| compound | space group | case | functional | remark | result |
|---|---|---|---|---|---|
| ZrCl4 on beta-Si3N4 (0001) having 6.0 NH2/nm² plus 6.0 NH/nm² | - | non-dissociative adsorption, θ = 0.67 nm⁻² | rev-vdW-DF2//r2SCAN+rVV10 | not checked against measurements | adsorption energy (negative if bound) -1.12 eV |
| reaction BCl(AsH3)⁺(g) → B(AsH3)(g) + Cl⁺(g) | - | - | ωB97M-V//ωB97X-D3(BJ) | not checked against measurements | 0 K dissociation energy 10.77 eV |
| gaseous GeMe2(CF3)⁻ | - | singlet, anion of: dimethyl(trifluoromethyl)germanium | ωB97X-D3(BJ) | - | shortest center-to-ligand Ge-C distance 2.029 Å; longest Ge–C distance from the central atom to a ligand 2.086 Å; minimum C-Ge-C angle 93 deg; maximum bond angle θ(C-Ge-C) 97 deg |
| GaN | - | F–H complex (F_{i}–H_{i}), charge +1, spin 1/2, about C1 symmetry, nucleus: F with 2 Ga at 1.88 to 1.91 Å and 1 N at 2.07 Å, part of the defect, 2.07 Å from the atom with the most spin | r2SCAN on HSE06 geometries | a lower, rearranged state exists | net unpaired spin inside the atomic Voronoi polyhedron 0.094 electrons |
| HF-adsorbed Ge(100) (θ = 4.7 HF/nm², clean starting surface: p(2×2), buckled dimers) | - | removal of one surface atom as GeF2(g), 1.28 nm^2 surface supercell | r2SCAN+rVV10 | not checked against measurements; a rebuilt layer, which a real surface needn't reach; an upper bound | removal energy of the most easily removed site found, with surface species providing any ligands 2.43 eV |
| a 5-atom Ag cluster on Ru(0001), with a full layer of H in fcc hollows | - | lowest form found, unreacted with the surface | PBEsol | the same calculation in r2SCAN+rVV10 missed its lab check | Eb/n relative to isolated adatoms (positive = attractive) 0.41 eV; binding energy of one atom to the rest of the adsorbed cluster, relative to an isolated adatom (positive if bound) 0.44 eV; excess energy per atom relative to the bulk metal 0.71 eV; E_bind per atom, free-atom reference (positive = stable) 2.38 eV; E_frag (3 + 2 atoms, fragments adsorbed) 0.82 eV |
| amorphous In-Ga-Zn oxide (In:Ga:Zn = 1:4:1) | - | random atom, defect-free | HSE06 ΔSCF on r2SCAN geometries | not checked against measurements; a learned potential made the glass | chemical shift of the O 1s binding energy with respect to its average in the defect-free film, averaged over the 3 O atoms bound to 2 Ga and 1 Zn 0.21 eV; O 1s BE shift vs. the defect-free film's O mean (average of the 7 sites with 3 Ga as bonded neighbors) 0.12 eV; chemical shift of the O 1s binding energy with respect to its average in the defect-free film, averaged over the 3 O atoms bound to 1 In and 2 Ga 0.06 eV; ΔEB(Zn 2p) relative to the Zn average in the defect-free film (mean of 4 sites) 0.30 eV; XPS binding-energy shift of Zn 2p from the zinc average in the defect-free film (lowest value among 4 sites) 0.03 eV; maximum ΔEB(Zn 2p) over 4 sites, referenced to the mean for Zn in the defect-free film 0.66 eV |
| non-crystalline In–Ga–Zn oxide with [In]:[Ga]:[Zn] = 2:1:2 | - | O vacancy (charge +1; the missing O was bonded to 1 In and 2 Ga; nearest metals Ga at 1.7 Å, Ga at 1.9 Å, In at 2.6 Å, Ga at 3.1 Å and Zn at 3.4 Å) | HSE06 | not checked against measurements; a learned potential made the glass | Eq − ½(E_(q−1) + E_(q+1)) (> 0: charge state q never stable) 0.78 eV |
| splitting of the germanium model compound GeF3-GeH3 at the Ge-Ge bond by the HF2⁻ anion in water | - | 3 extra explicit H2O, [etchant] = 1 M, associative pathway | ωB97M-V/SMD//B3LYP-D4 | this method missed its lab check | free energy of the pre-reaction complex with respect to the isolated reactants at 25 °C 29.5 kJ mol⁻¹; ΔG for forming the first intermediate, an adduct, from the separate reactants at 25 °C -1.5 kJ mol⁻¹; ΔG(separated reactants → TS2) for Ge–F bond formation with transfer of H at 25 °C 12.5 kJ mol⁻¹; relative free energy at 25 °C of the adduct formed as the second intermediate, with the sum of the isolated reactants set to zero 11.1 kJ mol⁻¹; Gibbs energy of the third transition state relative to the separated reactants (Ge-Ge breaks, 25 °C) 129.0 kJ/mol; Gibbs free energy change ΔG from the free reactants to the 3rd intermediate (bond broken, central atom bearing a new group) at 25 °C 115.0 kJ mol⁻¹ |
| AsH3 on the Si(100)-(2×1):F surface, one F on every dimer atom | - | non-dissociative adsorption, θ = 0.85 nm⁻² | r2SCAN+rVV10 | - | closest nonbonded contact between adsorbate As and surface F 2.99 Å; largest change in As–H bond distance upon adsorption -0.008 Å |
| bare TiN(100) slab | - | reaction Mo(PhEt)2 → C16H19Mo* + H* (by C-H scission, on the surface's metal atoms; Mo(PhEt)2 = bis(ethylbenzene)molybdenum) at a full inhibitor layer of aniline (bound by aniline → C6H6N* + ½ H2; 4.5 per nm²), simulation cell cross-section 1.78 nm² | optB88-vdW//r2SCAN+rVV10 | not checked against measurements; a structure isn't fully relaxed; from a constrained structure, not a true saddle | TS energy relative to separated reactants 3.51 eV; surface reaction barrier starting from the adsorbed state 4.42 eV; ΔETS, inhibited minus uninhibited surface, each at its best site 3.62 eV |
| aqueous cleavage of the Si-C bond of Si(OH)3-CH2OH (a cluster model of a low-k film, as made or after a plasma) by acid hydrolysis with H3O⁺ | - | dissociative route in 1 M etchant with 3 extra explicit solvent waters | ωB97M-V/SMD//B3LYP-D4 | this method missed its lab check; probably too high, as the hydronium must stay beside the bond | maximum Gibbs energy rise from the reactants or any minimum to a later transition state at 25 °C 186.8 kJ mol⁻¹; log10 of the reaction rate per bond in 1/s from the Eyring equation at 25 °C with 1 M etchant -19.9; log10 of the bimolecular Eyring rate constant per bond (L mol⁻¹ s⁻¹, 25 °C, dilute limit) -19.9 |
| amorphous In-Ga-Zn oxide (In:Ga:Zn = 4:1:1) | - | O atom (bonded to 2 In and 1 Ga; to 3 In and 1 Ga without the defect; 3.48 Å from the defect) at an O vacancy (charge +2; the missing O was bonded to 2 In and 2 Zn; nearest metals In at 2.0 Å, Zn at 2.4 Å, In at 2.7 Å, Zn at 2.8 Å and In at 3.4 Å) | HSE06 on r2SCAN geometries | such values missed their lab check; a learned potential made the glass; includes a lasting rearrangement of the glass | electric quadrupole coupling constant C_Q of the O-17 nucleus 5.67 MHz |
| a shorted capacitor of wurtzite Al0.67Sc0.33N (0001) between SrO-ended SrMoO3(001) electrodes | - | 8 cation planes thick, ordered alloy with zigzag chains of the rarer cation, cubic perovskite SrMoO3 strained to fit the film, abrupt single-domain model, planes counted from the interface that the polarization points away from | r2SCAN+rVV10 | not checked against measurements; an electrode reconstructed | polar cation–anion off-centring along the film normal in cation layer 1 0.40 Å; polar cation–anion off-centring along the film normal in cation layer 2 0.33 Å; polar cation–anion off-centring along the film normal in cation layer 3 0.33 Å; polar cation–anion off-centring along the film normal in cation layer 4 0.33 Å; polar cation–anion off-centring along the film normal in cation layer 5 0.32 Å; polar cation–anion off-centring along the film normal in cation layer 6 0.33 Å |
| Mo(NH3)Br2* → Mo(NH2)Br2* + H* on the Mo/N-terminated β-Mo2N(001) surface | - | - | harmonic transition-state theory on r2SCAN+rVV10//rev-vdW-DF2 | the same calculation in rev-vdW-DF2 missed its lab check on barriers; the barrier may be too low, as DFT didn't follow the whole path | log10(k1/s⁻¹), forward step, T = 200 °C 2.0; log10(k1/s⁻¹), forward step, T = 300 °C 3.9; log10(k1/s⁻¹), forward step, T = 400 °C 5.2; log10 of the reverse reaction rate per site in s⁻¹ at unit coverages and 300 °C 0.1 |
| amorphous InGaZnO4 | - | O atom (bonded to 3 In and 1 Zn; 2.73 Å from the defect) at an O vacancy holding one H (charge +1; as H on metal; the missing O was bonded to 3 In and 1 Ga; nearest metals In at 2.1 Å, In at 2.2 Å, Ga at 2.3 Å, In at 2.3 Å and Ga at 3.3 Å) | r²SCAN | not checked against measurements; a learned potential made the glass; without the cell's charged background, about 0.2 eV higher per unit of positive charge; with the core hole its sign may differ | initial-state ΔBE(O 1s) vs. the O mean in the defect-free film 0.39 eV; defect-induced initial-state shift in the O 1s binding energy of the same atom 0.27 eV |
| O vacancy with 2 Al in place of Hf and Zr beside it near the interface of orthorhombic Hf0.5Zr0.5O2(100) on amorphous SiO2 | - | orthorhombic Hf0.5Zr0.5O2 side, distance to interface 1 = 0.3 Å | HSE06 | one site in one model | total spin magnetic moment (q = 0) 0.00 Bohr magnetons |
| non-crystalline In–Ga–Zn oxide with [In]:[Ga]:[Zn] = 2:1:1 | - | O atom (neighbours Ga at 1.83 Å (which has 4 O), Zn at 1.92 Å (4 O), In at 2.17 Å (5 O), In at 2.63 Å (6 O); 2.9 Å from the defect) at an O vacancy (charge +2; the missing O was bonded to 2 In and 1 Ga; nearest metals In at 2.3 Å, Ga at 2.4 Å, In at 2.4 Å, In at 2.7 Å and Ga at 3.5 Å), 1 eV smearing, energy calibration from the experimental ZnO peak position | r2SCAN with half a core hole | not checked against measurements; a learned potential made the glass; includes a lasting rearrangement of the glass | O K-edge XAS peak cross-section (1st of 2 peaks) 1.07 Mb; X-ray absorption cross-section σ at the 2nd of 2 O K-edge peaks 0.87 Mb |
| a-HfO2 slab with 6.7 surface OH per nm² | - | reaction OH* + aniline → NHPh* + H2O, in-plane cell area 1.19 nm², pressure of the gas 10 Pa | transition-state theory on r2SCAN+rVV10 | this method missed its lab check on sticking probabilities; one patch of a glass that a learned potential made | Arrhenius activation energy at 250 °C, relative to the adsorbed state 0.95 eV; log10 of the pre-exponential factor for the reaction from the adsorbed state in s⁻¹ at 250 °C 13.2; log10 of the rate constant from the adsorbed state in s⁻¹ at 250 °C 4.1; log10(k_rev/s⁻¹) at 250 °C 13.0; log10 of the fraction of impinging molecules that react at 250 °C -4.0 |
| Rh(CO)4/Rh(111) | - | - | rev-vdW-DF2 | a ligand is bound by another atom than usual | shortest Rh-Rh bond length at the adsorbate/surface interface 2.71 Å; d(C_ads–Rh_surf), shortest 1.97 Å; d(Rh–O) in the adsorbate 2.38 Å; longest C–O bond in the adsorbed species 1.22 Å; longest Rh–C bond in the adsorbed species 2.05 Å |
| ScAl7N8 | Cm, monoclinic | As in an interstitial position (As_{i}), ordered alloy | r²SCAN | the spin is unsure; a lower state may be missing | number of unpaired spins in charge state +5 0.0; number of unpaired spins in charge state +3 0.0; number of unpaired spins in charge state +1 2; number of unpaired spins in charge state 0 1; number of unpaired spins in charge state -1 0.0; local magnetic moment on the As atom in charge state +1, within its PAW sphere 0.53 Bohr magnetons |
| the reaction Mo((CH3)3CN)(N(CH3)2)* → Mo(N(CH3)2)* + (CH3)3CN* on Mo(321) | - | - | harmonic transition-state theory on RPBE//rev-vdW-DF2 | a ligand is bound by another atom than usual | log10(k1/s⁻¹), forward step, T = 200 °C 6.8; log10(k1/s⁻¹), forward step, T = 300 °C 7.9; log10(k1/s⁻¹), forward step, T = 400 °C 8.7 |
| on Ir(211), the step Ir(cyclo-C(CHCH3)CHCHCHCH)(a) → Ir(a) + cyclo-C(CHCH3)CHCHCHCH(a) | - | - | harmonic transition-state theory on optB88-vdW//rev-vdW-DF2 | the same calculation in rev-vdW-DF2 missed its lab check on barriers; the saddle has no imaginary mode on a rigid slab | log10(k1/s⁻¹), forward step, T = 200 °C 3.0; log10(k1/s⁻¹), forward step, T = 300 °C 4.7; log10(k1/s⁻¹), forward step, T = 400 °C 5.9; log10 of the reverse reaction rate per site in s⁻¹ at unit coverages and 300 °C 7.5 |
| isolated neutral Sc–Sb atom pair | - | lowest-energy state found, zero impact parameter, as a function of c.m. collision energy | scalar-relativistic LDA | not checked against measurements | r_min(E = 1000 eV) 0.605 Å; r_min(E = 3000 eV) 0.417 Å |